Computed values

We ran DFT-PBE on CoPdCu (space group P$\bar{3}$m1, no. 164) ((0001) in-plane biaxial strain of -0.75%) and found that its N(E) within ~0.2 eV of E$_{F}$ is 0.918 states/eV per atom, its spin polarization around the Fermi energy is -61.05 % and its maximum atom-resolved spin moment is 1.727 μ_B.

We ran DFT-PBEsol on SnZr$_{3}$O$_{8}$ (space group Amm2, no. 38) and found that its V/N is 11.2 Å³/atom.

We ran PW91 on BiAlO3 (space group R3m) and found that its electron effective mass is 0.33 m_0.

We ran RPBE on CuBiS$_{2}$ (space group Pnma, no. 62) (remark: doubtful: the k-points may have missed a band edge, or a crossing of bands) and found that its electron effective mass is 0.45 m_0.